Computed values

[ωB97M-V/SMD//B3LYP-D4] aqueous cleavage of the Si-C bond of SiF3-C≡CH (a cluster model of a low-k film, as made or after a plasma) by OH⁻, 3 further explicit waters, etchant at 1 mol/L, associative path (remark: this method missed its lab check; in ωB97M-V/SMD it lies below a neighboring minimum, so is no barrier from that side): Gibbs energy of the third transition state relative to the separated reactants (2 H transfers, 25 °C) = -18.8 kJ/mol